According to PBEsol0, WZ GaAs has a calculated min. direct gap of 2.153 eV. In the lab, GaAs (zincblende, F-43m) shows a band gap of 1.43 eV.

At the revPBE level, Ca3SbN (Pm-3m) (+2% uniaxial strain along [110]) shows a calculated min. direct gap of 0.382 eV.

According to optB86b-vdW, CsBa2PI2 (P-6m2) (+2.25% shear strain between [0001] and [11-20]) has a calculated min. direct gap of 1.278 eV.

According to HSE06@PBE, rhombohedral BiAlO3 (No. 160) has a calculated min. direct gap of 3.967 eV.

At the HSE06 level, 4H-SiC shows a calculated min. direct gap of 4.407 eV. When SiC (cubic, F-43m) is measured, the smallest direct gap is 6.0 eV (300 K).

According to PBEsol, Na3AgS2 (Ibam) (-0.5% biaxial strain in the (001) plane) has a calculated min. direct gap of 2.591 eV.

According to r2SCAN+D3(BJ), ZrNBr (Pmmn) (+1.6% biaxial strain in the (001) plane, other dimensions held) has a calculated min. direct gap of 2.076 eV.

According to PBE, monoclinic H2CdO2 (+1% uniaxial strain parallel to [100]) has a calculated min. direct gap of 1.744 eV.